| crystal | space group | case | functional | energy of a vacancy of Pd with the RPA's correction [eV] |
|---|---|---|---|---|
| D022 NbPd3 | I4/mmm | neutral Pd vacancy | r²SCAN with the RPA's correction | 2.25 |